First-principles data

[ωB97M-V//r²SCAN+rVV10] HCl adsorbed on hydroxylated monoclinic HfO2(-111), with 2.3 terminal OH, 2.3 bridging OH and 2.3 H2O per nm², molecularly adsorbed at 0.76 per nm² (remark: not checked against measurements; at best metastable, as a reacted form is lower in r2SCAN+rVV10): electronic adsorption energy ΔE_ads, exothermic negative = -0.33 eV
[rev-vdW-DF2//r²SCAN+rVV10] AlMeCl2 adsorbed on bare α-Al2O3(0001), coverage 0.73 per nm², intact (remark: not checked against measurements; counts from the monomer, though the vapour can be largely dimers): electronic adsorption energy ΔE_ads, exothermic negative = -4.60 eV
[r²SCAN+rVV10] acetylacetone (enol) adsorbed on α-cristobalite SiO2(101) with 4.9 Si-CH3 per nm², coverage 0.61 per nm², intact (remark: not checked against measurements; at best metastable, as a reacted form is lower in r2SCAN+rVV10): electronic adsorption energy ΔE_ads, exothermic negative = -0.42 eV
[ωB97M-V//r²SCAN+rVV10] Hf(NEt2)4 adsorbed on Si0.5Ge0.5(100)-(2×1), with one H on each dimer atom, molecularly adsorbed at 0.41 per nm² (remark: not checked against measurements; one random arrangement of the alloy): electronic adsorption energy ΔE_ads, exothermic negative = -0.98 eV
[rev-vdW-DF2] N2H4 on clean TiN(100), molecularly adsorbed at 0.86 per nm² (remark: the same calculation in r2SCAN+rVV10 missed its lab check; the program warned about an electronic state): electronic adsorption energy ΔE_ads, exothermic negative = -1.10 eV
[r²SCAN+rVV10//rev-vdW-DF2] AlH3(N(CH3)3) adsorbed on Ru(0001) precovered with 13.8 Al per nm², supercell area of 1.02 nm² (remark: the same calculation in rev-vdW-DF2 missed its lab check on clean surfaces; an adsorbed state may be short-lived): adsorbate binding energy (negative = attractive) = -1.25 eV
[HSE06-D3//r²SCAN+rVV10] NH3 on the fully Ge–Cl terminated Ge(111) surface, molecularly adsorbed at 0.80 per nm² (remark: not checked against measurements): electronic adsorption energy ΔE_ads, exothermic negative = -0.13 eV
[RPBE-D3//r²SCAN+rVV10] H2S on the bare (111) surface of bixbyite Y2O3, molecularly adsorbed at 0.52 per nm² (remark: not checked against measurements; at best metastable, as a reacted form is lower in r2SCAN+rVV10): electronic adsorption energy ΔE_ads, exothermic negative = -0.39 eV
[ωB97M-V//r²SCAN+rVV10] adsorbed SiH3(NiPr2) on β-Si3N4(0001) with surface densities of 6.0 nm⁻² NH2 and 6.0 nm⁻² NH, molecularly adsorbed at 0.67 per nm² (remark: not checked against measurements): electronic adsorption energy ΔE_ads, exothermic negative = -0.60 eV
[RPBE-D3//r²SCAN+rVV10] SF6 at the CH3-terminated Si(111) surface, one CH3 per topmost Si, molecularly adsorbed at 0.87 per nm² (remark: not checked against measurements): electronic adsorption energy ΔE_ads, exothermic negative = -0.15 eV
[rev-vdW-DF2] Si-terminated CoSi2(111) with an adsorbed Cl atom (remark: this method missed its lab check): adsorbate binding energy (negative = attractive) = -3.22 eV, formation energy referenced to gas-phase HCl and H2 = -0.94 eV
[rev-vdW-DF2] cyclo-C(CHCH2)CHCHCHCHCH_ads at the Mo(111) surface (remark: this method missed its lab check): adsorbate binding energy (negative = attractive) = -3.16 eV, formation energy referenced to gas-phase CH4 and H2 = 5.74 eV
[rev-vdW-DF2] SiClI3 adsorbed on Si-terminated Mo3Si(110) (remark: this method missed its lab check; some starts fell apart, so it may be short-lived): adsorbate binding energy (negative = attractive) = -2.44 eV, ΔE_form (ref. HCl(g), SiH4(g), HI(g), H2(g)) = -5.19 eV
[r²SCAN+rVV10] MoF6 on an otherwise clean Pt(111) surface, molecularly adsorbed at 0.94 per nm² (remark: this method missed its lab check): electronic adsorption energy ΔE_ads, exothermic negative = -0.64 eV
[optB88-vdW//rev-vdW-DF2] SiH3N(CH3)2 adsorbed on Ni-terminated δ-Ni2Si(100) (axes b < a < c) (remark: the same calculation in rev-vdW-DF2 missed its lab check; some starts fell apart, so it may be short-lived): adsorbate binding energy (negative = attractive) = -2.16 eV, ΔE_form (ref. CH4(g), NH3(g), SiH4(g), H2(g)) = -0.58 eV
[HSE06-D3//r²SCAN+rVV10] AsH3 adsorbed on hydroxylated anatase TiO2(001), with 4.7 terminal OH per nm², coverage 0.78 per nm², intact (remark: not checked against measurements; the real surface's reconstruction is left out): electronic adsorption energy ΔE_ads, exothermic negative = -0.43 eV
[RPBE-D3//r²SCAN+rVV10] H2O/m-ZrO2(001) (clean surface), molecularly adsorbed at 0.93 per nm² (remark: the surface is metastable, as it has a lower form; at best metastable, as a reacted form is lower in r2SCAN+rVV10): electronic adsorption energy ΔE_ads, exothermic negative = -1.06 eV
[RPBE//rev-vdW-DF2] CH3NC(CH3)NCH2 adsorbed on Rh(111) (remark: the same calculation in rev-vdW-DF2 missed its lab check): adsorbate binding energy (negative = attractive) = -1.38 eV, formation energy referenced to gas-phase CH4, NH3 and H2 = 5.41 eV
[ωB97M-V//r²SCAN+rVV10] Ru(EtCp)2 adsorbed on hydroxylated wurtzite ZnO(10-10), with 3.0 terminal OH, 3.0 bridging OH and 3.0 H2O per nm², molecularly adsorbed at 0.75 per nm² (remark: not checked against measurements): electronic adsorption energy ΔE_ads, exothermic negative = -0.98 eV